Calculated properties

third transition state in the aqueous cleavage of the Zr-O bond of Zr(OH)2F-OZr(OH)3 (a cluster model of ZrO2) by H2O2, with the O-O bond of H2O2 kept intact, 3 further explicit waters, etchant at 1 mol/L, a path on which the metal first binds the new group; at this point: H transfer by B3LYP-D4/C-PCM → r(Zr–O_leaving) 1.993 Å, magnitude of the imaginary wavenumber 647 1/cm
the first intermediate in the aqueous cleavage of the Zr-O bond of Zr(OH)3-OZr(OH)3 (a cluster model of ZrO2) by HF, no further explicit waters, etchant at 1 mol/L, a path on which the metal first binds the new group; at this point: with the bond whole and a new group other than water on the metal by B3LYP-D4/C-PCM → r(Zr–O_leaving) 1.987 Å, Zr–F bond distance (new bond) 1.997 Å, angle θ between the newly formed bond and the bond to the leaving group (LG) 97 °
third transition state in the aqueous cleavage of the Zr-O bond of Zr(OSiH3)2(OH)-OSiH3 (a cluster model of a silicate of Zr) by H2O2 (keeping its O-O bond), 3 further explicit waters, etchant at 1 mol/L, a path on which the metal first binds the new group; at this point: 2 H transfers by B3LYP-D4/C-PCM → r(Zr–O_leaving) 2.211 Å, magnitude of the imaginary wavenumber 639 1/cm
TS4 for the aqueous cleavage of the Zr-O bond in the Zr(OH)3-OZr(OH)3 cluster model of ZrO2 by H2SO4, 3 further explicit waters, etchant at 1 mol/L, its parts already together, a path on which the metal first binds the new group; at this point: Zr-O breaks by B3LYP-D4/C-PCM → r(Zr–O_leaving) 3.048 Å, magnitude of the imaginary wavenumber 73 1/cm